Calculated properties

1. As2Se3(100) slab in Pnma, terminated by Se over AsSe: r2SCAN+rVV10 Δz of surface Se (positive away from the slab center) 0.02 Å
2. SnS(150) slab in Cmc2_1, terminated by S over Sn and S: r2SCAN+rVV10 Δz of surface S (positive away from the slab center) 0.00 Å